First-principles data

atomic carbon (one atom) on free-standing perfect graphene by RPBE-D3(0) on r²SCAN+rVV10 geometries (remark: r2SCAN+rVV10 missed the one such barrier measured; bonds of the sheet break open; changing places with one of the sheet's atoms may be far easier; changing places with one of the sheet's atoms is probably far easier; partly strain, at r2SCAN+rVV10's lattice constant) → energy of the membrane-crossing transition state relative to the separated atom and sheet 1.51 eV